Computed values

We ran PBEsol ΔSCF on r2SCAN+rVV10 geometries on an N atom (bonded to 2 H and N, and to Hf of the surface; donating an H bond to O) of intact adsorbed N2H4 on amino-functionalized (001) facet of monoclinic-phase HfO2, carrying 3.8 NH2 bridges and 3.8 OH bridges per nm² (coverage 0.95 per nm²) (remark: its lab check passed, but had no case like this; the surface is metastable, as it has a lower form) and found that its core-level N 1s binding energy (from the vacuum level of the adsorbate-free surface, calibrated to one measured line) is 405.33 eV.
We ran PBEsol ΔSCF on r2SCAN+rVV10 geometries on a surface N atom (bonded to H and Si, and to Si of the adsorbate; donating an H bond to N; level with the adsorbate-free surface's top heavy atom) beside the adsorbed product of the step N-H* + SiI4 → N-SiI3* + HI on β-Si3N4 (0001) facet functionalized with NH2 at 6.0/nm² and NH at 6.0/nm² (coverage 0.67 per nm²) (remark: its lab check passed, but had no case like this; the product may have lower forms) and found that its core-level N 1s binding energy (from the vacuum level of the adsorbate-free surface, calibrated to one measured line) is 401.70 eV and its core-level N 1s binding-energy shift (relative to the substrate's own line) is 1.15 eV.
We ran r2SCAN ΔSCF on r2SCAN+rVV10 geometries on an N atom (in C4H12N, which has no bond to the surface; bonded to 2 H and 2 C; donating 2 H bonds to O) of reacted HNEt2 (turned into C4H12N (with H from the slab, with no bond to the surface)) on α-quartz SiO2(0001) surface at a geminal hydroxyl coverage of 9.7 nm⁻² (coverage 0.70 per nm²) (remark: its lab check passed, but had no case like this; other products may be lower) and found that its core-level N 1s binding energy (from the vacuum level of the adsorbate-free surface, calibrated to one measured line) is 406.69 eV.